First-principles data

K2GeF6 (Fm-3m), (110) surface, 8.7 Å film by hybrid DFT (HSE06) → surface energy 0.16 J/m2
ScRu<sub>4</sub>Sn<sub>6</sub> (I-42m), (001) surface, 14.6 Å thick by DFT-LDA (remark: doubtful: it includes the strain energy of another functional's geometry) → surface energy 1.75 J/m2
Ca<sub>2</sub>PdAu (Fm-3m), (110) surface, 7.5 Å thick by DFT (r2SCAN) → surface energy 0.75 J/m2
Y5IrZn4 (P4/mmm), (110) surface, 4.9 Å film by DFT (r2SCAN) → surface energy 1.17 J/m2
In<sub>4</sub>P<sub>2</sub>AsSb (P3m1), (11-20) surface, 6.4 Å thick by PET-OMat-S+D3(BJ) (machine-learned potential) → surface energy 0.60 J/m2
Mg<sub>2</sub>LaAu<sub>4</sub>Zn (R-3m), (11-20) surface, 4.5 Å thick by DFT (PBEsol) → surface energy 0.96 J/m2
VNi<sub>5</sub> (C2/m), (110) surface, 6.3 Å thick by SevenNet-l3i5 (machine-learned potential) → surface energy 2.51 J/m2
YNiGe2 (Cmcm), (100) surface, 8.1 Å film by r2SCAN+rVV10 (remark: doubtful: it includes the strain energy of another functional's geometry) → surface energy 1.55 J/m2
MgAgZn2 (I-4m2), (100) surface, 8.2 Å film by DFT (r2SCAN) → surface energy 0.96 J/m2
Co<sub>3</sub>AgCu<sub>2</sub> (P3m1), (11-20) surface, 7.7 Å thick by EAM (force field) → surface energy 1.61 J/m2
TaNbMoMn (P4mm), (110) surface, 8.8 Å thick by HISS (remark: doubtful: it includes the strain energy of another functional's geometry) → surface energy 3.21 J/m2
K<sub>2</sub>SCl<sub>6</sub> (C2/m), (110) surface, 11.1 Å thick by PET-OMAD-S (machine-learned potential) → surface energy 0.07 J/m2
TiAl<sub>8</sub> (I4/mmm), (110) surface, 12.2 Å thick by DFT (PBEsol) → surface energy 1.10 J/m2
PdPt<sub>3</sub>Ge<sub>2</sub> (Pmc2<sub>1</sub>), (110) surface, 9.9 Å thick by optB88-vdW (remark: doubtful: it includes the strain energy of another functional's geometry) → surface energy 1.36 J/m2
InGaAlP3 (Cmc21), (110) surface, 11.6 Å film by hybrid DFT (HSE06) → surface energy 0.72 J/m2
PtPd3Te8 (P-3m1), (10-10) surface, 10.5 Å film by DFT (r2SCAN) → surface energy 0.41 J/m2
Cu<sub>3</sub>In (I4/mmm), (100) surface, 7.6 Å thick by BEEF-vdW (remark: doubtful: it includes the strain energy of another functional's geometry) → surface energy 1.06 J/m2
BaSrSi (F-43m), (110) surface, 5.5 Å thick by DFT (r2SCAN) → surface energy 0.49 J/m2
NbNiSi (Pnma), (001) surface, 10.5 Å thick by BEEF-vdW (remark: doubtful: it includes the strain energy of another functional's geometry) → surface energy 2.77 J/m2
AuSnSb (Pbca), (001) surface, 6.6 Å thick by DFT (PBEsol) → surface energy 0.43 J/m2
Sc<sub>3</sub>Rh<sub>2</sub>Al (P4/mmm), (110) surface, 4.6 Å thick by DFT (r2SCAN) → surface energy 1.50 J/m2
Ta<sub>2</sub>W<sub>4</sub>Mo (Cm), (010) surface, 9.0 Å thick by hybrid DFT (HSE06) (remark: doubtful: it includes the strain energy of another functional's geometry) → surface energy 3.43 J/m2
Zr<sub>8</sub>Cu (I4/mmm), (001) surface, 8.4 Å thick by DFT (PBEsol) → surface energy 1.58 J/m2
SrAl<sub>2</sub>H<sub>2</sub> (P-3m1), (11-20) surface, 6.8 Å thick by vdW-DF2 (remark: doubtful: it includes the strain energy of another functional's geometry) → surface energy 0.95 J/m2